compound; symmetry; method; result
MgSrBaSb2; Cmc21, #36; r2SCAN+rVV10; "one-dimensional rms displacement of Ba atoms at 298 K 0.130 Å; one-dimensional rms displacement of Sr atoms at 298 K 0.111 Å; one-dimensional rms displacement of Mg atoms at 298 K 0.116 Å; one-dimensional rms displacement of Sb atoms at 298 K 0.108 Å"
UFeBa2O6; Fm-3m, #225; r2SCAN+U; "one-dimensional rms displacement of Ba atoms at 298 K 0.084 Å; one-dimensional rms displacement of Fe atoms at 298 K 0.062 Å; one-dimensional rms displacement of U atoms at 298 K 0.053 Å; one-dimensional rms displacement of O atoms at 298 K 0.098 Å"
IrMgGd2O6; P21/c, #14; r2SCAN; "one-dimensional rms displacement of Gd atoms at 298 K 0.070 Å; one-dimensional rms displacement of Mg atoms at 298 K 0.068 Å; one-dimensional rms displacement of Ir atoms at 298 K 0.052 Å; one-dimensional rms displacement of O atoms at 298 K 0.078 Å"
magnesium hydrogen selenite (Mg(HSeO3)2); P21/c, #14; r2SCAN; "one-dimensional rms displacement of Mg atoms at 298 K 0.099 Å; one-dimensional rms displacement of H atoms at 298 K 0.155 Å; one-dimensional rms displacement of Se atoms at 298 K 0.102 Å; one-dimensional rms displacement of O atoms at 298 K 0.124 Å"
CeBa6O8; Fm-3m, #225; r2SCAN; "one-dimensional rms displacement of Ba atoms at 298 K 0.107 Å; one-dimensional rms displacement of Ce atoms at 298 K 0.069 Å; one-dimensional rms displacement of O atoms at 298 K 0.106 Å"
AlBiS3; P21/c, #14; r2SCAN+rVV10; "one-dimensional rms displacement of Bi atoms at 298 K 0.116 Å; one-dimensional rms displacement of Al atoms at 298 K 0.108 Å; one-dimensional rms displacement of S atoms at 298 K 0.112 Å"
Si2BP; I-42d, #122; r2SCAN; "one-dimensional rms displacement of Si atoms at 298 K 0.065 Å; one-dimensional rms displacement of B atoms at 298 K 0.068 Å; one-dimensional rms displacement of P atoms at 298 K 0.063 Å"
Cs2SnN6H12; P-3, #147; r2SCAN+rVV10; "one-dimensional rms displacement of Cs atoms at 298 K 0.158 Å; one-dimensional rms displacement of Sn atoms at 298 K 0.124 Å; one-dimensional rms displacement of N atoms at 298 K 0.143 Å; one-dimensional rms displacement of H atoms at 298 K 0.207 Å"
potassium beryllium fluoroborate (KBe2(BO3)F2); R32, #155; r2SCAN; "one-dimensional rms displacement of K atoms at 298 K 0.144 Å; one-dimensional rms displacement of Be atoms at 298 K 0.097 Å; one-dimensional rms displacement of B atoms at 298 K 0.092 Å; one-dimensional rms displacement of O atoms at 298 K 0.110 Å; one-dimensional rms displacement of F atoms at 298 K 0.142 Å"
MgCs2H4; I4/mmm, #139; r2SCAN; "one-dimensional rms displacement of Cs atoms at 298 K 0.137 Å; one-dimensional rms displacement of Mg atoms at 298 K 0.127 Å; one-dimensional rms displacement of H atoms at 298 K 0.180 Å"
Ca3NF3; Pm-3m, #221; r2SCAN; "one-dimensional rms displacement of Ca atoms at 298 K 0.081 Å; one-dimensional rms displacement of N atoms at 298 K 0.074 Å; one-dimensional rms displacement of F atoms at 298 K 0.110 Å"
Zn2(SeO3)F2; Pnma; r2SCAN; "one-dimensional rms displacement of Zn atoms at 298 K 0.085 Å; one-dimensional rms displacement of Se atoms at 298 K 0.077 Å; one-dimensional rms displacement of O atoms at 298 K 0.096 Å; one-dimensional rms displacement of F atoms at 298 K 0.102 Å"